| formula | space group | system | functional | remark | result |
|---|---|---|---|---|---|
| NiPdIn2 | Pmm2 | -1% biaxial strain in the (001) plane | DFT (PBEsol) | - | average volume per atom 15.9 Å³ per atom |
| MnGeF$_{4}$ | R$\bar{3}$m | - | rVV10 | doubtful | harmonic average of the effective mass of holes over crystal directions 3.543 mₑ |